{"formula": "L12 TiCo3", "sg": "Pm-3m", "case": "-3.6% biaxial strain parallel to (111)", "xc": "MEAM (force field)", "E_strain [meV atom⁻¹]": 39.80, "avg. in-plane stress (+ = tension) [GPa]": -16.27}